Simulation summary

N on O's site in amorphous In-Ga oxide (In:Ga = 2:1), at an O site originally bonded to Ga at 1.85 Å, Ga at 1.87 Å, In at 2.30 Å
functional: HSE06 (relaxed in HSE06)
remark: a learned potential made the glass; not checked against measurements, and a related check on crystals missed; one site in one model; may include the glass's own relaxation; the glass itself moved as HSE06 relaxed it
charge-state transition level (+1/0) under the CBM: 0.66 eV
charge-state transition level (0/−1) under the CBM: 0.32 eV
charge-state transition level (+1/−1) referenced to the VBM: 1.84 eV
charge-state transition level (+1/0) referenced to the VBM: 1.67 eV
charge-state transition level (0/−1) referenced to the VBM: 2.01 eV

homogeneous gas-phase silylation step ZnCl₂ + Si₂H₆ → Zn(SiH₃)Cl + SiH₃Cl
functional: r2SCAN-D4//ωB97X-D3(BJ)
remark: not checked against measurements
ΔH_rxn at 298 K: -4.1 kJ/mol